Computed values

Compound & Case & Theory & Lanthanum–oxygen distance (centre to ligand) [Å] & Narrowest O–La–O angle [degrees] & θ$_{max}$(O–La–O) [degrees] \\
\hline
gaseous La(OAc)3 & name: tris(acetato)lanthanum & ωB97X-D3(BJ) & 2.463 & 53 & 127 \\